r²SCAN+rVV10 gives In3Se (Imm2) an average QTAIM atomic volume of In of 25.6 Å^3 and an average QTAIM atomic volume of Se of 29.8 Å^3. DFT-r2SCAN predicts that Ba7Ir6O19 (C2/m, No. 12) has an average QTAIM atomic volume of Ba of 22.5 Å^3, an average QTAIM atomic volume of Ir of 11.7 Å^3 and an average QTAIM atomic volume of O of 12.5 Å^3. DFT-r2SCAN predicts that AgCuP2O6 (C2/c, No. 15) has an average QTAIM atomic volume of Ag of 18.8 Å^3, an average QTAIM atomic volume of Cu of 15.0 Å^3, an average QTAIM atomic volume of P of 3.0 Å^3 and an average QTAIM atomic volume of O of 15.0 Å^3. r²SCAN+rVV10 gives Sr3Au2Zn2Sb4 (P-3m1, No. 164) an average QTAIM atomic volume of Sr of 19.8 Å^3, an average QTAIM atomic volume of Au of 29.2 Å^3, an average QTAIM atomic volume of Zn of 19.0 Å^3 and an average QTAIM atomic volume of Sb of 36.6 Å^3. DFT-r2SCAN predicts that Fe4Al3 (I4/mmm, No. 139) has an average QTAIM atomic volume of Fe of 15.1 Å^3 and an average QTAIM atomic volume of Al of 9.6 Å^3. DFT-r2SCAN gives Rb2Cd2O3 (P21/c) an average QTAIM atomic volume of Rb of 25.2 Å^3, an average QTAIM atomic volume of Cd of 18.0 Å^3 and an average QTAIM atomic volume of O of 16.5 Å^3. r²SCAN+rVV10 gives TaH6C2O2Br3 (P-1, No. 2) an average QTAIM atomic volume of Ta of 10.8 Å^3, an average QTAIM atomic volume of H of 6.2 Å^3, an average QTAIM atomic volume of C of 9.2 Å^3, an average QTAIM atomic volume of O of 12.7 Å^3 and an average QTAIM atomic volume of Br of 36.7 Å^3. DFT-r2SCAN gives NiAlSi (Pnma) an average QTAIM atomic volume of Ni of 19.3 Å^3, an average QTAIM atomic volume of Al of 6.2 Å^3 and an average QTAIM atomic volume of Si of 15.8 Å^3. DFT-r2SCAN predicts that Ni6Cu2N (Fm-3m, No. 225) has an average QTAIM atomic volume of Ni of 10.4 Å^3, an average QTAIM atomic volume of Cu of 11.2 Å^3 and an average QTAIM atomic volume of N of 7.2 Å^3. DFT-r2SCAN gives WPd5Pt6 (Immm, No. 71) an average QTAIM atomic volume of W of 12.4 Å^3, an average QTAIM atomic volume of Pd of 14.1 Å^3 and an average QTAIM atomic volume of Pt of 16.3 Å^3. r²SCAN+rVV10 predicts that AuSO4 (Pbca, No. 61) has an average QTAIM atomic volume of Au of 19.6 Å^3, an average QTAIM atomic volume of S of 3.6 Å^3 and an average QTAIM atomic volume of O of 15.5 Å^3. r²SCAN+rVV10 predicts that CaZn2(BO3)2 (P-3, No. 147) has an average QTAIM atomic volume of Ca of 11.5 Å^3, an average QTAIM atomic volume of Zn of 11.3 Å^3, an average QTAIM atomic volume of B of 1.5 Å^3 and an average QTAIM atomic volume of O of 15.2 Å^3. r²SCAN+rVV10 predicts that ordered In0.75Ga0.25Sb (P-43m, No. 215) has an average QTAIM atomic volume of In of 27.3 Å^3, an average QTAIM atomic volume of Ga of 21.4 Å^3 and an average QTAIM atomic volume of Sb of 40.3 Å^3. DFT-r2SCAN predicts that AlAsO4 (Cmcm, No. 63) has an average QTAIM atomic volume of Al of 3.3 Å^3, an average QTAIM atomic volume of As of 7.3 Å^3 and an average QTAIM atomic volume of O of 13.0 Å^3. r²SCAN+rVV10 predicts that Rb3Np2ZrSe6 (C2/m) has an average QTAIM atomic volume of Rb of 28.0 Å^3, an average QTAIM atomic volume of Np of 22.4 Å^3, an average QTAIM atomic volume of Zr of 15.5 Å^3 and an average QTAIM atomic volume of Se of 36.4 Å^3. DFT-r2SCAN predicts that Ba7Hf(BO3)6 (R-3, No. 148) has an average QTAIM atomic volume of Ba of 24.3 Å^3, an average QTAIM atomic volume of Hf of 9.9 Å^3, an average QTAIM atomic volume of B of 1.7 Å^3 and an average QTAIM atomic volume of O of 16.2 Å^3. r²SCAN+rVV10 gives RbErZnTe3 (Cmcm, No. 63) an average QTAIM atomic volume of Rb of 28.9 Å^3, an average QTAIM atomic volume of Er of 16.7 Å^3, an average QTAIM atomic volume of Zn of 16.2 Å^3 and an average QTAIM atomic volume of Te of 46.0 Å^3. DFT-r2SCAN predicts that VW (Pm-3m, No. 221) has an average QTAIM atomic volume of V of 10.1 Å^3 and an average QTAIM atomic volume of W of 18.7 Å^3. DFT-r2SCAN predicts that Ca2Rh5AlSi2 (P4/mbm) has an average QTAIM atomic volume of Ca of 11.8 Å^3, an average QTAIM atomic volume of Rh of 20.8 Å^3, an average QTAIM atomic volume of Al of 8.6 Å^3 and an average QTAIM atomic volume of Si of 10.4 Å^3. DFT-r2SCAN gives ScHfZnIn (P4mm, No. 99) an average QTAIM atomic volume of Sc of 12.9 Å^3, an average QTAIM atomic volume of Hf of 17.8 Å^3, an average QTAIM atomic volume of Zn of 21.7 Å^3 and an average QTAIM atomic volume of In of 27.0 Å^3. DFT-r2SCAN gives TiPd8Ge2 (C2/m, No. 12) an average QTAIM atomic volume of Ti of 9.7 Å^3, an average QTAIM atomic volume of Pd of 16.3 Å^3 and an average QTAIM atomic volume of Ge of 12.7 Å^3. DFT-r2SCAN predicts that Rh3IrGe4 (Pm) has an average QTAIM atomic volume of Rh of 16.5 Å^3, an average QTAIM atomic volume of Ir of 18.7 Å^3 and an average QTAIM atomic volume of Ge of 13.4 Å^3. DFT-r2SCAN gives Na2CeNpS4 (P2/m, No. 10) an average QTAIM atomic volume of Na of 9.7 Å^3, an average QTAIM atomic volume of Ce of 20.3 Å^3, an average QTAIM atomic volume of Np of 21.1 Å^3 and an average QTAIM atomic volume of S of 33.8 Å^3. r²SCAN+rVV10 gives Pd2InTe3 (P-3m1, No. 164) an average QTAIM atomic volume of Pd of 19.3 Å^3, an average QTAIM atomic volume of In of 22.5 Å^3 and an average QTAIM atomic volume of Te of 28.7 Å^3.